First-principles data

Q: What does MS-B86bl give for a 2D form of monoclinic Zr2WTiTe8 (C2/m) (1 layer)?
A: The workfunction is 4.64 eV.

Task: estimate the hybrid DFT (HSE06) result for Rh2AgSe4 (I41/amd).
Answer: N(E) within ~0.4 eV of EF 0.404 states/eV per atom

Q: What does r2SCAN+rVV10 give for hexagonal Nb12Al5SiC6 (P-62m)?
A: The N(E) within ~0.4 eV of EF is 0.350 states/eV per atom.

Task: estimate the DFT (PBEsol) result for a neutral lanthanum-on-platinum antisite defect (site 1 of 3) in tetragonal La2Pt4GeSi3 (P-4m2) (30-atom cell, from the pure elements).
Answer: defect formation enthalpy ΔHf 2.48 eV

Task: estimate the hybrid DFT (HSE06) result for a (110) thin film of K2CuO2 (about 11 Å thick (on the ordered crystal's own axes), with Co for the outermost Cu).
Answer: ionization energy 4.89 eV

Task: estimate the RS-DDH result for GaAlAsSb (P-4m2).
Answer: calculated widest band gap in the vicinity of the Fermi level 1.034 eV and calculated E_gap (HOMO-LUMO) 1.034 eV

Task: estimate the HISS result for tetragonal CaRuSn(100) surface (P4/nmm) (9.0 Å film).
Answer: calculated band gap 0.00 eV

Q: What does DFT (r2SCAN) give for orthorhombic V3Ag2 (Fmmm)?
A: The average volume per atom is 14.9 A^3/atom.

Q: What does hybrid DFT (HSE06) give for an antimony atom occupying a molybdenum lattice site in hexagonal W3MoSe4Te4 (P-6m2) (1 in 4) (remark: doubtful: the moment doesn't fit the electron count, so bands are partly filled on this k-mesh)?
A: The calculated widest band gap in the vicinity of the Fermi level is 0.345 eV, the calculated E_gap (HOMO-LUMO) is 0.000 eV, the M_tot per cell is 0.500 Bohr magnetons and the largest local spin magnetic moment μ_spin is 0.142 Bohr magnetons.

Task: estimate the DFT (r2SCAN) result for orthorhombic Sr2Ni3(110) surface (Cmce) (4.5 Å film).
Answer: workfunction 1.92 eV

Task: estimate the DFT (r2SCAN) result for the (010) surface of Sr3Cu2O5 (Immm) (7.8 Å film).
Answer: ionization energy 3.77 eV

Task: estimate the DFT (r2SCAN) result for tetragonal Ni2AuIn(100) surface (I-4m2) (5.7 Å film) (remark: doubtful).
Answer: N(E) within ~0.2 eV of EF 0.980 states/eV per atom

Q: What does HISS give for cubic TiRh3 (Pm-3m)?
A: The N(E) within ~0.4 eV of EF is 0.510 states/eV per atom.

Q: What does hybrid DFT (HSE06) give for a zirconium atom occupying an indium lattice site in hexagonal GdInO3 (1 in 6) (remark: doubtful: it includes the strain energy of another functional's geometry)?
A: The energy of substitution is -4.00 eV.

Task: estimate the HSE06+D3 result for In2SeS (P63mc).
Answer: calculated band gap 1.51 eV

Q: What does optB86b-vdW give for orthorhombic NbRhPt3(001) surface (Cmcm) (7.7 Å film)?
A: The N(E) within ~0.2 eV of EF is 0.842 states/eV per atom.